Simulation summary

Compound; Functional; Remark; Result
amorphous Ti0.6Ga0.4O1.8/GaN; dielectric-dependent PBE0; a learned potential made the glass; theoretical band-gap energy of the gate insulator 5.16 eV
Fddd TiSi2(111) on Cmcm SrSn(001), fit 2; r2SCAN+rVV10; -; "separation work 1.24 J m-2; shortest distance across the interface 2.63 Å; junction contact potential 1.14 eV"
single-layer GaS contacted by Mo(100); r2SCAN+rVV10; the sheet didn't stay whole; "unrelaxed W_sep 3.90 J m-2; interlayer distance 1.77 Å; work function Φ of the contact 3.92 eV; change in vacuum level upon adsorption of the 2D material 0.946 eV"
I4/mmm ZrAl3(001) on P-4m2 AlInP2(001) [zincblende (100)]; r2SCAN+rVV10; this method failed a lab check: work of separation; separation work 1.88 J m-2
Ba3P14(010) [P2_1/c]/Ca2SnO4(101) [Pbam] junction; r2SCAN+rVV10; -; "separation work 0.950 J m-2; shortest distance across the interface 2.47 Å; interface dipole Δ 1.39 eV"
Bi(0001) in contact with ZrO2(110) (polar orthorhombic hafnia structure); r2SCAN+rVV10; -; interfacial distance 2.35 Å
Cs2SnCl6(110) [Fm-3m]/Cu2O(110) [Pn-3m] junction; r2SCAN+rVV10; -; "separation work 0.476 J m-2; shortest distance across the interface 2.11 Å; interface dipole Δ 0.870 eV"
Ni3Sn4(001) [C2/m]/AlSb(100) [F-43m] junction; r2SCAN+rVV10; -; "shortest distance across the interface 2.31 Å; interface dipole Δ -0.233 eV"
Au(111) [Fm-3m]/NiBr2(0001) [R-3m], coincidence cell 2; r2SCAN+rVV10 with HSE06 band edges; this method failed a lab check: a barrier's change between two metals on one substrate; "Schottky barrier to the conduction band 1.08 eV; Schottky barrier to the valence band 2.20 eV"
WP2(021) [Cmc2_1]/Ag(111) [Fm-3m] junction; r2SCAN+rVV10; -; "separation work 1.63 J m-2; shortest distance across the interface 2.41 Å; junction contact potential 0.906 eV"
P21 Te2O5(001) on R-3c Al2O3(01-12), fit 2; r2SCAN+rVV10; -; "separation work 1.53 J m-2; shortest distance across the interface 1.82 Å; interface dipole Δ 0.906 eV"
V(110) in contact with TiN(001) (rock salt type); r2SCAN+rVV10; -; "ideal work of separation (W_sep) 3.58 J m-2; work of adhesion W_ad (at most 2γ_metal) 3.58 J m-2; wetting angle 77.0 deg; interfacial distance 1.89 Å"